GW (G0W0@PBEsol) gives CaCdHf2O6 (space group Imm2) a calculated smallest valence-to-conduction band gap at the same k-point of 4.175 eV. HSE06 gives CsRb3K2Tl2Te4 (space group Pm) a calculated smallest valence-to-conduction band gap at the same k-point of 2.272 eV. LDA predicts that BaBi₂Se₄ (space group R3̄m, No. 166) has a calculated smallest valence-to-conduction band gap at the same k-point of 0.447 eV. GW (G0W0@PBEsol) gives CsZnTlF₄ (space group I4mm, No. 107) a calculated smallest valence-to-conduction band gap at the same k-point of 6.842 eV. HSE06 predicts that CdTe ((111)-plane biaxial strain: -1%) has a calculated smallest valence-to-conduction band gap at the same k-point of 1.532 eV. As measured, unstrained CdTe (zinc blende, F-43m) has a band gap of 1.5 eV. HSE06 predicts that PtSiS (space group Pca2₁, No. 29) has a calculated smallest valence-to-conduction band gap at the same k-point of 2.298 eV and a reciprocal of the direction-averaged inverse hole effective mass of 0.378 mₑ. v2-sregTM predicts that K2NiF4-type Ca₂SiO₄ (space group I4/mmm, No. 139) ([110] axis strained uniaxially by +1.6%) has a calculated smallest valence-to-conduction band gap at the same k-point of 5.177 eV. revM11 predicts that CaMgPO4F (space group C2/c) (+2.25% shear strain between [100] and [010]) has a calculated smallest valence-to-conduction band gap at the same k-point of 13.55 eV.